DFT results

Formula  System  Method  Remark  Result
SiO2 with an amorphous structure  one CO2 molecule, at the bottleneck of one simulation cell, within a ring of 9 Si and 9 O, centered 2.2 Å from the nearest atom of the unperturbed glass, shortest contact C···O 2.49 Å  transition-state theory on r²SCAN+rVV10  not checked against measurements; a learned potential made the glass; may hold only below about 10^4 Pa; uncertain by an order of magnitude or more; a real film may be far more permeable  base-10 logarithm of the gas permeability of that cell in mol/(m·s·Pa) at 25 °C in the dilute limit -24.6
CH3CCHCCH adsorbate on the Co/Si-terminated CoSi(100) facet  -  rev-vdW-DF2  -  shortest C–Si bond length between adsorbate and surface 1.89 Å; shortest C–Co bond length between adsorbate and surface 2.01 Å; maximum C-C bond length within the adsorbate 1.50 Å
AlMe2Cl adsorbed on fluorinated wurtzite ZnO(10-10), with 11.9 F per nm²  coverage 0.75 per nm², intact  rev-vdW-DF2//r²SCAN+rVV10  not checked against measurements; counts from the monomer, though the vapour can be largely dimers; the surface is metastable, as it has a lower form; at best metastable, as a reacted form is lower in r2SCAN+rVV10; a bond of the surface opens  adsorption energy (negative if bound) -1.69 eV
Pca2₁ ZrO2 with Al on 6.25% and Ta on 6.25% of the cation sites  σ = 0, Zr28Al2Ta2O64 SQS (one configuration), homogeneous P reversal through P4_2/nmc  PBEsol  not checked against measurements  energy barrier for polarization reversal 29.7 meV per formula unit; ΔE between final and initial polarization states, E_final − E_initial, with dopants kept on their original sites 3.0 meV per formula unit; spontaneous polarisation along c, taken as half the switched charge 48.7 μC/cm2